Computed values

r2SCAN+U run on Na2NiHfO4 in P2/m finished: m_h* along b = 0.80 m0
r2SCAN+rVV10 run on C3H5N2NaO4S in P21/c finished: m_h* along b = 18 m0, hole mass 16° off the c-axis = 21 m0
r2SCAN+rVV10 run on BaSrZnS3 in Pnma finished: m_h* (∥ c) = 0.79 m0, hole mass along the a-axis = 1.2 m0, m_h* along b = 4.1 m0
r2SCAN+rVV10 run on LiBaGaSb2 in I-4m2 finished: valence-band hole effective mass within the ab plane = 1.1 m0, m_h* (∥ c) = 0.047 m0